First-principles data

## cubic Ge (space group Fd-3m), (110) biaxial tension, equal in-plane strains, zero out-of-plane normal stress
r2SCAN results
separation r(Ge–Ge) of the neighboring atoms pulled apart most when biaxially strained by 10%: 2.673 Å
separation r(Ge–Ge) of the neighboring atoms pulled apart most when biaxially strained by 12%: 2.715 Å
separation r(Ge–Ge) of the neighboring atoms pulled apart most when biaxially strained by 14%: 2.764 Å
separation r(Ge–Ge) of the neighboring atoms pulled apart most when biaxially strained by 16%: 2.808 Å
separation r(Ge–Ge) of the neighboring atoms pulled apart most when biaxially strained by 18%: 2.847 Å